Computed values

CuAlTe2 (space group I-42d) | r2SCAN0 | length of lattice vector a 6.058 angstrom | lattice constant c 11.917 angstrom; vs experiment: a = 5.976, c = 11.8 Å (chalcopyrite, 298 K)
blue vitriol (CuSO4·5H2O) | r2SCAN+rVV10 | local spin moment on Cu 0.77 Bohr magnetons